| compound | space group | method | work function [eV] | measured |
|---|---|---|---|---|
| rock-salt thorium mononitride (100) | No. 225 | r2SCAN | 2.24 | ThN (Fm-3m): work function 3.1 eV |